compound	case	method	remark	d_O-Si [Å]	O–Zr bond length to the adsorbate [Å]
α-cristobalite SiO2(101) with 4.9 single silanols per nm²	surface O atom (bonded to Si, and to Zr of the adsorbate; 0.3 Å below the adsorbate-free surface's top heavy atom) beside the adsorbed product of the step O-Zr(NMe2)3* → O-ZrH(NMe2)2* + MeN=CH2 (earlier: Zr(NMe2)4 binds at O-H and loses NMe2 as HNMe2), coverage 0.61 per nm²	r2SCAN+rVV10	the product may have lower forms	1.59	1.99